With r2SCAN+U, we obtain for BaV3O8 [P21/m, #11] (calculated at 300 K) a κph ∥ a of 1.5 W/mK and a κph ∥ b of 2.3 W/mK.